Calculated properties

AlAsSe₃ (space group C2/m, No. 12), neutral Vac_Se center (next to 2 Al and 1 As), supercell size: 30 atoms, reference: pure elements
functional: r²SCAN+D3(BJ)
defect formation energy: 2.11 eV

Mg₃Zr (space group P6₃/mmc, No. 194), neutral Vac_Mg center, supercell size: 24 atoms, chemical potential limit: Zr-rich
functional: GGA-PBEsol
defect formation energy: 2.05 eV

Ti₄SiC₂S (space group P6̄m2, No. 187), neutral Vac_Si center, supercell size: 32 atoms, reference: pure elements
functional: SevenNet-0 (machine-learned potential)
defect formation energy: 1.50 eV

CdSnS₂ (space group P4/mmm, No. 123), neutral Cdᵢ center, supercell size: 32 atoms, reference: pure elements
functional: GGA-PBEsol
remark: doubtful: it includes the strain energy of another functional's geometry
defect formation energy: 2.32 eV

MgCoNi₂C (space group P4/mmm, No. 123), neutral Vac_Ni center, supercell size: 30 atoms, reference: pure elements
functional: MACE-MPA-0 (machine-learned potential)
defect formation energy: 0.87 eV

BaCdOSe (space group P63mc), neutral O vacancy, 32-atom cell, from the pure elements
functional: HSE
defect formation energy: 3.78 eV

BaPd₂Cu₃ (space group P6/mmm, No. 191), neutral Vac_Cu center, supercell size: 36 atoms, reference: pure elements
functional: MACE-MPA-0 (machine-learned potential)
defect formation energy: 0.80 eV

FeCo5Ni12 (space group Cmmm), neutral Co vacancy (site 2 of 3), 36-atom cell, from the pure elements
functional: GGA-PBEsol
defect formation energy: 1.89 eV

ZnIrF₆ (space group R3̄, No. 148), neutral Zn_Ir center, supercell size: 32 atoms, reference: pure elements
functional: r²SCAN
defect formation energy: -1.10 eV

titanium monosilicide (space group Cmmm, No. 65), neutral Vac_Ti center, supercell size: 32 atoms, chemical potential limit: Ti-rich
functional: r²SCAN+rVV10
defect formation energy: 1.57 eV

MgZr₂N (space group R3m, No. 160), neutral Oᵢ center, supercell size: 28 atoms, reference: pure elements
functional: GGA-PBEsol
defect formation energy: -4.81 eV

Ca₂ScPt₇P₃ (space group I4̄m2, No. 119), neutral Vac_Pt center (site 1 of 4), supercell size: 26 atoms, reference: pure elements
functional: PET-OMat-S (machine-learned potential)
defect formation energy: 2.14 eV

HfTaC₂ (space group R3̄m, No. 166), neutral Ta_Hf center, supercell size: 28 atoms, reference: pure elements
functional: WC
remark: doubtful: it includes the strain energy of another functional's geometry
defect formation energy: 0.86 eV

CrPd₂O₆, neutral Cr_Pd center in a sheet, supercell size: 27 atoms, reference: pure elements
functional: HSE
remark: doubtful: it includes the strain energy of another functional's geometry
defect formation energy: -4.23 eV

Pd₃Au₁₂In (space group P4/mmm, No. 123), neutral Auᵢ center, supercell size: 32 atoms, reference: pure elements
functional: HSE
remark: doubtful: it includes the strain energy of another functional's geometry
defect formation energy: 3.69 eV

K₂PbZrSe₄ (space group P2/m, No. 10), neutral K_Zr center, supercell size: 32 atoms, reference: pure elements
functional: MACE-MPA-0 (machine-learned potential)
defect formation energy: 3.15 eV

In6GaAs6Sb (space group P1), neutral As vacancy (site 3 of 6), 28-atom cell, from the pure elements
functional: r²SCAN
defect formation energy: 2.83 eV

Pt₅Ni₃Si₈ (space group Pm, No. 6), neutral Vac_Si center (site 7 of 8), supercell size: 32 atoms, reference: pure elements
functional: PET-OMAD-S (machine-learned potential)
defect formation energy: 1.56 eV

In₂SnTe (space group I4̄2d, No. 122), neutral Vac_In center, supercell size: 32 atoms, reference: pure elements
functional: HSE
remark: doubtful: it includes the strain energy of another functional's geometry
defect formation energy: 1.84 eV

HfZrIr₄Zn₂ (space group P4/mmm, No. 123), neutral Vac_Ir center, supercell size: 32 atoms, reference: pure elements
functional: DFT-LDA
remark: doubtful: it includes the strain energy of another functional's geometry
defect formation energy: 1.78 eV

Sc4In2AlN7 (space group Imm2), neutral In-on-Sc antisite (site 4 of 4), 28-atom cell, from the pure elements
functional: optB88-vdW
remark: doubtful: it includes the strain energy of another functional's geometry
defect formation energy: 5.22 eV

La₂Pt₄Ga₃Si (space group P4̄m2, No. 115), neutral La_Ga center (4-fold site), supercell size: 30 atoms, reference: pure elements
functional: r²SCAN
defect formation energy: 1.67 eV

Ti₅Te (space group Cmmm, No. 65), neutral Oᵢ center, supercell size: 36 atoms, chemical potential limit: Ti-rich
functional: BEEF-vdW
remark: doubtful: it includes the strain energy of another functional's geometry
defect formation energy: -4.96 eV

Rb₂NaVF₆ (space group Fm3̄m, No. 225), neutral Va_F center, supercell size: 30 atoms, reference: pure elements
functional: GGA-PBEsol
defect formation energy: 5.58 eV

sodium chromate(VI) (space group I4̄2m, No. 121), neutral Vac_Cr center, supercell size: 28 atoms, reference: pure elements
functional: GGA-PBEsol
defect formation energy: 14.69 eV

InGa₃N₄ (space group Pmm2, No. 25), neutral Ga_In center, supercell size: 32 atoms, reference: pure elements
functional: GGA-PBEsol
defect formation energy: -1.26 eV

MgY2SiO6 (space group R-3), neutral Si vacancy, 40-atom cell, from the pure elements
functional: GGA-PBEsol
defect formation energy: 14.48 eV

CdSn₂Te₃ (space group I4/mmm, No. 139), neutral Vac_Cd center, supercell size: 30 atoms, reference: pure elements
functional: r²SCAN
defect formation energy: 0.59 eV

InAlAsSb (space group Cm, No. 8), neutral Vac_Sb center (site 1 of 4), supercell size: 32 atoms, reference: pure elements
functional: GGA-PBEsol
defect formation energy: 2.54 eV

Tl2SnO3 (space group Pnma), neutral Li interstitial, 48-atom cell, from the pure elements
functional: GGA-PBEsol
defect formation energy: -0.76 eV

BeCd₃S₂Te₂ (space group R3m, No. 160), neutral Hᵢ center, supercell size: 32 atoms, reference: pure elements
functional: HSE
remark: doubtful: it includes the strain energy of another functional's geometry
defect formation energy: 2.26 eV

Sr₂PdAg₃Sb₄ (space group P4̄m2, No. 115), neutral Vac_Pd center, supercell size: 40 atoms, reference: pure elements
functional: r²SCAN+SOC
remark: doubtful: it includes the strain energy of another functional's geometry
defect formation energy: 0.96 eV